| Formula | Symmetry | Case | Method | Remark | Result |
|---|---|---|---|---|---|
| NbAs | I4_1md | freestanding 2.95-nm-thick (001)-oriented thin film, 20 atomic layers, unlike faces with the top one Nb-terminated, with 8.3 O atoms/nm² adsorbed in an ordered layer on the top face | r2SCAN | - | O height above the topmost atom of the film 1.01 Å; minimum distance between adsorbed O and its nearest Nb neighbor 2.01 Å |
| MoP | P-6m2 | free-standing 1.13 nm thick (11-20) film, 7 atomic layers, with 5.6 O atoms/nm² adsorbed in an ordered layer on the top face | r2SCAN | magnetic here, unlike the bulk, perhaps spuriously | O height above the topmost atom of the film 1.36 Å; minimum distance between adsorbed O and its nearest Mo neighbor 1.68 Å |